Simulation summary

r2SCAN+rVV10 run on HfCp2Cl2 adsorbed on Ru(0001), with a quarter layer of O in hcp hollows (2×2), coverage 0.99 × 10¹⁴ cm⁻², molecular state finished: shortest bond from adsorbate Cl to surface Ru = 2.48 Å, shortest bond from adsorbate Hf to surface O = 2.13 Å, largest Hf-Cl bond length change upon adsorption = 0.300 Å, largest Hf-C bond length change upon adsorption = 0.125 Å, largest Δr(C–C) upon adsorption = -0.018 Å